Calculated properties

hydroxylated monoclinic ZrO2(-111), with 4.5 bridging OH per nm², surface Zr atom (bonded to 6 O; 1.8 Å below the adsorbate-free surface's top heavy atom) beside reacted HfCp(NMe2)3 (turned into C11H24HfN3 (with H from the slab, on O)), coverage 0.75 per nm² by r2SCAN ΔSCF on r2SCAN+rVV10 geometries (remark: its lab check passed, but had no case like this; other products may be lower; less sure, as electrons probably drifted into a level that the hole pulls down; less sure for a transition metal in a compound) -> core-level Zr 3d5/2 binding-energy shift (relative to the substrate's own line) 0.01 eV, final-state (screening) part of the Zr 3d5/2 shift (relative to the substrate's own line) -0.03 eV